Formula; System; Method; Remark; Result
amorphous SiO2 with 4.1 OH per 100 Å² of surface; "reaction O-H* + Ti(NMe2)4 → O-Ti(NMe2)3* + HNMe2 (Ti(NMe2)4 = tetrakis(dimethylamido)titanium) at a full inhibitor layer of bis(dimethylamino)dimethylsilane (bound by SiMe2(NMe2)2 + H* → SiC4H12N* + C2H7N; 2.1 per nm²), lateral cell area: 1.45 nm²"; r²SCAN+rVV10; "an unconfirmed saddle; one patch of a glass that a learned potential made; the slab has a lower form"; "Bader atomic charge of the O atom taking part in the reaction, at the transition state -1.55 e; Bader atomic charge of the H atom taking part in the reaction, at the transition state 0.59 e; Bader atomic charge of the Ti atom taking part in the reaction, at the transition state 2.06 e; Bader atomic charge of the N atom taking part in the reaction, at the transition state -1.23 e"
amorphous Al2O3 with 7.2 OH per nm²; "reaction Mo(CO)6 → Mo(CO)5* + CO at a full inhibitor layer of butanoic acid (bound by nPrCOOH + OH* → C4H7O2* + H2O; 4.5 per nm²), less one molecule per cell,, 1.11 nm² cell"; r²SCAN+rVV10; "an unconfirmed saddle; one patch of a glass that a learned potential made; the reference layer relaxed to a lower form; the slab has a lower form"; "Bader atomic charge of the O atom taking part in the reaction, at the transition state -1.50 e; Bader atomic charge of the Mo atom taking part in the reaction, at the transition state 1.44 e; Bader atomic charge of the C atom taking part in the reaction, at the transition state 1.02 e"